DFT results

Crystal & Functional & Zn-Br bond length (central atom to ligand) [Å] & Zn-C bond length (central atom to ligand) [Å] & q(Zn) from IAO population analysis, central atom [e] & QTAIM charge on the central Zn atom [e] \\
\hline
gaseous Zn(C2H5)Br & PBE0-D3(BJ) & 2.229 & 1.929 & 1.18 & 0.86 \\